DFT-HSE06 run on RuWO₅ [Pmma], (110)-oriented surface, 4.0 Å film finished: N(E) within ~0.2 eV of EF = 0.150 states/eV per atom
HISS run on YGe₃ [Cmcm], (110)-oriented surface, 3.9 Å film finished: N(E) within ~0.2 eV of EF = 0.396 states/eV per atom
DFT-PBEsol run on ZrPd₂Cu, (100)-cut slab, about 8 Å thick ({110} on the underlying tetragonal axes) finished: N(E) within ~0.2 eV of EF = 0.888 states/eV per atom
r2SCAN+D3(BJ)-ATM run on HfZrNb₂N₄ [P3m1], (11-20)-oriented surface, 6.1 Å film finished: N(E) within ~0.2 eV of EF = 0.576 states/eV per atom
TM run on PtB [I4/mmm], (100)-oriented surface, 3.8 Å film (remark: doubtful) finished: N(E) within ~0.2 eV of EF = 0.482 states/eV per atom
DFT-r2SCAN run on Ti₄Ru₅Si [P4/mmm], (101)-oriented surface, 11.9 Å film finished: N(E) within ~0.2 eV of EF = 0.378 states/eV per atom
DFT-PBEsol run on ScRhCu₂ [I4/mmm], (100)-oriented surface, 7.3 Å film finished: N(E) within ~0.2 eV of EF = 0.390 states/eV per atom
DFT-PBEsol run on MnAu₃ [P6₃/mmc] (remark: not the ground state) finished: N(E) within ~0.2 eV of EF = 0.479 states/eV per atom, spin polarisation near the Fermi level = -33.82 %, largest local magnetic moment (spin contribution) = 4.125 μB
DFT-PBEsol run on CaScSe₂ [P4/mmm], (110)-oriented surface, 11.2 Å film (remark: doubtful) finished: N(E) within ~0.2 eV of EF = 0.420 states/eV per atom
DFT-PBEsol run on LaCrAs2 [R-3m], (11-20) surface, 6.0 Å film finished: N(E) within ~0.2 eV of EF = 0.625 states/eV per atom, spin polarisation near the Fermi level = 57.28 %, largest local magnetic moment (spin contribution) = 2.947 μB
BEEF-vdW run on WRuNiSi₃ [R3m], (11-20)-oriented surface, 7.8 Å film finished: N(E) within ~0.2 eV of EF = 0.500 states/eV per atom
DFT-PBEsol run on Y₅PtAu₄ [P4/mmm], (101)-oriented surface, 6.9 Å film finished: N(E) within ~0.2 eV of EF = 0.719 states/eV per atom